crystal & system & functional & shortest Ga–Sb bond length [Å] & largest bonded Ga–Sb distance [Å] \\
\hline
clean (110) surface of GaSb & surface Ga atom (bonded to 3 Sb; 0.8 Å below the surface's top heavy atom; one of 6 alike) & r2SCAN+rVV10 & 2.61 & 2.63 \\